Calculated properties

amorphous-phase Ga₂O₃, Ga atom (bonded to 4 O at 1.80 to 1.89 Å) (the higher in coupling of 2 such), undefected host, quenched structure no. 7 | r2SCAN with semicore states (remark: such values missed their lab check; a learned potential made the glass; the sign means little, as η is near 1) | ⁷¹Ga NMR quadrupolar coupling parameter C_Q 20.8 MHz
amorphous In-Ga oxide (In:Ga = 1:2), Ga atom (bonded to 5 O; 3.52 Å from the defect) at interstitial H (charge -1; as H on metal; nearest metals In at 1.8 Å, Ga at 1.9 Å, Ga at 2.6 Å, In at 2.7 Å and Ga at 3.2 Å) | r²SCAN (remark: such values missed their lab check; a learned potential made the glass; usually not the lowest form at this charge) | ⁷¹Ga NMR quadrupolar coupling parameter C_Q -10.8 MHz | quadrupolar asymmetry parameter η_Q 0.44
amorphous oxide with a metal composition of In:Ga:Zn = 1:4:1, Ga atom (with a share of the trapped electrons; neighbours O at 1.87, 1.94 and 1.95 Å; nearest metal Ga at 2.46 Å; 1.35 Å from the defect) at an O vacancy (charge 0; the missing O was bonded to 3 Ga; nearest metals Ga at 1.4 Å, Ga at 1.7 Å, Ga at 2.0 Å, Ga at 3.3 Å and Ga at 3.7 Å) | LAK on r2SCAN geometries (remark: such values missed their lab check; a learned potential made the glass; includes a lasting rearrangement of the glass) | ⁷¹Ga NMR quadrupolar coupling parameter C_Q -28.3 MHz | quadrupolar asymmetry parameter η_Q 0.28
amorphous Ga-Zn oxide (Ga:Zn = 5:1), Ga atom (bonded to 4 O; 3.97 Å from the defect) (the higher in coupling of 2 such) at an O vacancy (charge 0; the missing O was bonded to 3 Ga and 1 Zn; nearest metals Ga at 1.6 Å, Ga at 1.8 Å, Ga at 2.1 Å, Zn at 2.7 Å and Ga at 3.5 Å) | r²SCAN (remark: such values missed their lab check; a learned potential made the glass) | ⁷¹Ga NMR quadrupolar coupling parameter C_Q 24.4 MHz | quadrupolar asymmetry parameter η_Q 0.46
Ga-Zn-O in the amorphous phase (Ga:Zn at. ratio 2:1), Ga atom (bonded to 5 O; 3.42 Å from the defect) at an O vacancy holding two H (charge 0; as two H on metals; the missing O was bonded to 2 Ga and 2 Zn; nearest metals Ga at 2.2 Å, Ga at 2.4 Å, Zn at 2.5 Å, Zn at 2.6 Å and Ga at 3.6 Å) | LAK on r2SCAN geometries (remark: such values missed their lab check; a learned potential made the glass) | ⁷¹Ga NMR quadrupolar coupling parameter C_Q -14.7 MHz
amorphous oxide with a metal composition of In:Ga:Zn = 2:3:1, Ga atom (with a share of the trapped electrons; neighbours O at 1.87, 1.90 and 1.94 Å; nearest metal Ga at 2.44 Å; 1.76 Å from the defect) at an O vacancy (charge 0; the missing O was bonded to 1 In and 2 Ga; nearest metals Ga at 1.7 Å, Ga at 1.8 Å, In at 2.6 Å, In at 3.2 Å and Zn at 3.5 Å) | r²SCAN (remark: such values missed their lab check; a learned potential made the glass) | ⁷¹Ga NMR quadrupolar coupling parameter C_Q -23.4 MHz | quadrupolar asymmetry parameter η_Q 0.79
amorphous Ga-Zn oxide (Ga:Zn = 1:1), Ga atom (bonded to 4 O; 3.11 Å from the defect) at an O vacancy (charge 0; the missing O was bonded to 2 Ga and 1 Zn; nearest metals Ga at 1.2 Å, Ga at 1.7 Å, Zn at 2.7 Å, Ga at 3.1 Å and Zn at 3.3 Å) | LAK on r2SCAN geometries (remark: such values missed their lab check; a learned potential made the glass) | ⁷¹Ga NMR quadrupolar coupling parameter C_Q 32.1 MHz
amorphous In-Ga-Zn oxide (In:Ga:Zn = 1:1:4), Ga atom (bonded to 4 O and 1 H; to 5 O without the defect; 1.74 Å from the defect) at an O vacancy holding one H (charge -1; as H on metal; the missing O was bonded to 2 Ga and 2 Zn; nearest metals Zn at 1.3 Å, Ga at 1.9 Å, Ga at 2.4 Å, Zn at 2.5 Å and Zn at 2.9 Å) | HSE06 on r2SCAN geometries (remark: such values missed their lab check; a learned potential made the glass; metals trap two of the electrons, and in HSE06 such forms are almost never as stable as charge +1) | ⁷¹Ga NMR quadrupolar coupling parameter C_Q -8.9 MHz
amorphous In-Ga oxide (In:Ga = 1:1), Ga atom (bonded to 5 O at 1.87 to 2.01 Å), defect-free, quenched sample 5 | LAK on r2SCAN geometries (remark: such values missed their lab check; a learned potential made the glass) | ⁷¹Ga NMR quadrupolar coupling parameter C_Q -11.5 MHz
Ga-Zn-O in the amorphous phase (Ga:Zn at. ratio 1:2), Ga atom (neighbours O at 1.79, 1.82 and 1.86 Å; H at 1.68 Å; nearest metal Zn at 3.17 Å; 1.68 Å from the defect) at an O vacancy holding one H (charge +1; as H on metal; the missing O was bonded to 1 Ga and 2 Zn; nearest metals Ga at 1.8 Å, Zn at 1.9 Å, Zn at 2.4 Å, Zn at 3.3 Å and Zn at 3.4 Å) | r²SCAN (remark: such values missed their lab check; a learned potential made the glass) | ⁷¹Ga NMR quadrupolar coupling parameter C_Q -11.5 MHz | quadrupolar asymmetry parameter η_Q 0.88
In-Ga-O in the amorphous phase (In:Ga at. ratio 2:1), Ga atom (bonded to 4 O; 3.66 Å from the defect) at an O vacancy (charge 0; the missing O was bonded to 1 In and 2 Ga; nearest metals Ga at 1.7 Å, Ga at 2.0 Å, In at 2.4 Å, In at 2.9 Å and Ga at 3.7 Å) | LAK on r2SCAN geometries (remark: such values missed their lab check; a learned potential made the glass; it may ionize in a larger cell) | ⁷¹Ga NMR quadrupolar coupling parameter C_Q -15.4 MHz
amorphous In-Ga oxide (In:Ga = 1:5), Ga atom (neighbours O at 1.76, 1.82, 1.85 and 1.88 Å; nearest metal Ga at 3.05 Å; 2.88 Å from the defect) at an O vacancy (charge +2; the missing O was bonded to 2 Ga; nearest metals Ga at 2.7 Å, Ga at 2.7 Å, Ga at 2.9 Å, Ga at 2.9 Å and Ga at 3.4 Å) | LAK on r2SCAN geometries (remark: such values missed their lab check; a learned potential made the glass; includes a lasting rearrangement of the glass; the sign means little, as η is near 1) | ⁷¹Ga NMR quadrupolar coupling parameter C_Q -17.6 MHz | quadrupolar asymmetry parameter η_Q 0.99